Computed values

Q: What does r²SCAN with spin–orbit coupling give for Rb3Ca2Br6F (space group I4/mmm)?
A: The valence-band spin splitting is 0.00 meV, the valence-band spin-splitting coefficient α is 0.00 eV Å, the energy separation of the spin-split conduction bands is 0.00 meV and the coefficient α of the linear-in-k spin splitting in the conduction band is 0.00 eV Å.

Task: estimate the r²SCAN with spin–orbit coupling result for C9H16N2O4S (space group P21, No. 4).
Answer: valence-band spin splitting 7 meV and energy separation of the spin-split conduction bands 0.00 meV

Task: estimate the r²SCAN with spin–orbit coupling result for Cs2CdF4 (space group I4/mmm, No. 139).
Answer: valence-band spin splitting 0.00 meV, valence-band spin-splitting coefficient α 0.00 eV Å, energy separation of the spin-split conduction bands 0.00 meV and coefficient α of the linear-in-k spin splitting in the conduction band 0.00 eV Å

Q: What does r²SCAN with spin–orbit coupling give for KIO2F2 (space group Pca21, No. 29)?
A: The valence-band spin splitting is 28 meV, the energy separation of the spin-split conduction bands is 9 meV and the coefficient α of the linear-in-k spin splitting in the conduction band is 0.15 eV Å.

Task: estimate the r²SCAN with spin–orbit coupling result for C16H10O10Zn2 (space group P-1, No. 2).
Answer: valence-band spin splitting 0.00 meV, valence-band spin-splitting coefficient α 0.00 eV Å, energy separation of the spin-split conduction bands 0.00 meV and coefficient α of the linear-in-k spin splitting in the conduction band 0.00 eV Å

Q: What does r²SCAN with spin–orbit coupling give for ZnZrF6 (space group R-3)?
A: The valence-band spin splitting is 0.00 meV, the valence-band spin-splitting coefficient α is 0.00 eV Å, the energy separation of the spin-split conduction bands is 0.00 meV and the coefficient α of the linear-in-k spin splitting in the conduction band is 0.00 eV Å.

Task: estimate the r²SCAN with spin–orbit coupling result for C4H2OS4 (space group P21/c, No. 14).
Answer: valence-band spin splitting 0.00 meV, valence-band spin-splitting coefficient α 0.00 eV Å, energy separation of the spin-split conduction bands 0.00 meV and coefficient α of the linear-in-k spin splitting in the conduction band 0.00 eV Å

Task: estimate the r²SCAN with spin–orbit coupling result for K4Pa3TaN8 (space group R-3m).
Answer: valence-band spin splitting 0.00 meV, valence-band spin-splitting coefficient α 0.00 eV Å, energy separation of the spin-split conduction bands 0.00 meV and coefficient α of the linear-in-k spin splitting in the conduction band 0.00 eV Å

Task: estimate the r²SCAN with spin–orbit coupling result for C40H28O2P2 (space group P-1, No. 2).
Answer: valence-band spin splitting 0.00 meV, valence-band spin-splitting coefficient α 0.00 eV Å, energy separation of the spin-split conduction bands 0.00 meV and coefficient α of the linear-in-k spin splitting in the conduction band 0.00 eV Å

Q: What does r²SCAN with spin–orbit coupling give for CsLiSO4 (space group Pnma, No. 62)?
A: The valence-band spin splitting is 0.00 meV, the valence-band spin-splitting coefficient α is 0.00 eV Å, the energy separation of the spin-split conduction bands is 0.00 meV and the coefficient α of the linear-in-k spin splitting in the conduction band is 0.00 eV Å.

Q: What does r²SCAN with spin–orbit coupling give for AcMgAgP2 (space group P3m1)?
A: The valence-band spin splitting is 2 meV, the valence-band spin-splitting coefficient α is 0.11 eV Å, the energy separation of the spin-split conduction bands is 1 meV and the coefficient α of the linear-in-k spin splitting in the conduction band is 0.09 eV Å.

Task: estimate the r²SCAN with spin–orbit coupling result for Rb2PtTeS (space group Imm2, No. 44).
Answer: valence-band spin splitting 10 meV and energy separation of the spin-split conduction bands 150 meV